Zn15Mg3Ge2F40 (space group P1)
functional: derived from HSE06, and from the study of self-trapping (r²SCAN, with the carrier's self-interaction removed), with any spin-orbit correction
computed band gap (including any spin-orbit correction) minus the self-trapped hole level depth: 1.53 eV

BeMgH4 (space group Pnma)
functional: derived from HSE06, and from the study of self-trapping (r²SCAN, with the carrier's self-interaction removed), with any spin-orbit correction
computed band gap (including any spin-orbit correction) minus the self-trapped hole level depth: 0.97 eV

VKRbSeO5F (space group P21/c)
functional: derived from HSE06, and from the study of self-trapping (r²SCAN, with the carrier's self-interaction removed), with any spin-orbit correction
computed band gap (including any spin-orbit correction) minus the self-trapped hole level depth: 2.23 eV

Al8SrK7O15N (space group P-1)
functional: derived from HSE06, and from the study of self-trapping (r²SCAN, with the carrier's self-interaction removed), with any spin-orbit correction
computed band gap (including any spin-orbit correction) minus the self-trapped hole level depth: 1.74 eV